DFT results

According to HSE06, interstitial H near the interface of Si3N4 on Si(111) (5.4 Å into the amorphous Si3N4 from interface 1, bonded to 1 N at charge +1, bonded to 1 Si at charge -1) (remark: one site in one model) has a net spin moment (charge state +1) of 0.00 μB, a length of the H atom's shortest bond, to N (charge state +1) of 1.023 Å and an intrinsic atomic orbital (IAO) charge of the H atom (charge state +1) of 0.30 e.
According to HSE06, an In monovacancy near the interface of Al$_2$O$_3$-capped, As-terminated In$_{0.5}$Ga$_{0.5}$As(001) (interface 2 (lower, As-terminated In$_{0.5}$Ga$_{0.5}$As (001) vs Al$_2$O$_3$), 8.4 Å into In$_{0.5}$Ga$_{0.5}$As, site with 4 As bonds) (remark: one site in one model) has a net spin moment (charge state -2) of 1 μB, a shortest distance across the vacancy, As-As (charge state -2) of 3.38 Å and a largest Hirshfeld spin of one atom, on As (charge state -2) of 0.41 μB.
At the HSE06 level, O_i near SiO$_2$ on polar-face 4H-SiC (model 3) (0.3 Å into the 4H-SiC from interface 1, the Si face, (0001), of 4H-SiC against SiO2, bonded to 2 Si at charge 0, bonded to 2 Si at charge -2) (remark: one site in one model; the defect moves or rebonds away from this site) shows a net spin moment (charge state 0) of 0.00 μB, a length of the O atom's shortest bond, to Si (charge state 0) of 1.611 Å and an intrinsic atomic orbital (IAO) charge of the O atom (charge state 0) of -0.91 e.
At the HSE06 level, interstitial-type H defect near the interface of an orthorhombic Hf$_{0.5}$Zr$_{0.5}$O$_2$(100) layer on non-crystalline SiO$_2$ (6.2 Å on the Hf$_{0.5}$Zr$_{0.5}$O$_2$ (orthorhombic) side of interface 2, bonded to 1 oxygen at charge +1 but to 1 hafnium and 1 zirconium at charge -1) (remark: one site in one model; its depth differs with its charge) shows a net spin moment (charge state +1) of 0.00 μB, a length of the H atom's shortest bond, to O (charge state +1) of 0.969 Å and an intrinsic atomic orbital (IAO) charge of the H atom (charge state +1) of 0.36 e.